formula & system & method & remark & mean length of the bonds involved in the stretch [Å] \\
\hline
amorphous SiO2 with 4.1 OH per nm² & band of the O-H stretch of hydrogen-bonded OH bonded to Si (the lower in wavenumber of 2 such; one mode per cell) at the reacting site before the step O-H* + SiMe3(NEt2) → O-SiMe2(NEt2)* + CH4, 1.5 nm² cell & DFT (PBEsol) & one small patch, and a learned potential made the glass & 1.000 \\